Calculated properties

| Crystal | Symmetry | System | Functional | Remark | Result |
|---|---|---|---|---|---|
| alpha-ZrW2O8 | - | H at an interstitial site (H(i)) | r2SCAN with HSE06 band edges | - | number of unpaired electrons in the +1 charge state 0.00; number of unpaired electrons in the 0 charge state 1; number of unpaired electrons in the -1 charge state 0.00 |
| Ba2HfSe2S2 | I4/mmm | Al substitutional on Hf (Al(Hf)) | r2SCAN+rVV10 with HSE06 band edges | further charges may be stable | number of unpaired electrons in the 0 charge state 1; number of unpaired electrons in the -1 charge state 0.00 |
| CaMg2As2 (calcium magnesium arsenide) | P-3m1 | O substitutional on As (O(As)) | r2SCAN with HSE06 band edges | - | number of unpaired electrons in the +1 charge state 0.00; number of unpaired electrons in the 0 charge state 1; number of unpaired electrons in the -1 charge state 0.00 |
| InVO4 | Cmcm | Mg on In's site | r2SCAN with HSE06 band edges | - | number of unpaired electrons in the +1 charge state 0.00; number of unpaired electrons in the 0 charge state 1; number of unpaired electrons in the -1 charge state 0.00 |